Computed values

compound  case  method  remark  ΔE_seg (bulk Mo substitutional reference, negative = exothermic segregation) [eV]
Pt at the Σ5 (210)[001] symmetric tilt grain boundary in bcc Mo  substituting on the most compressed Mo site, one solute atom per 0.89 nm²  DFT-r2SCAN  this method missed its lab check  -0.91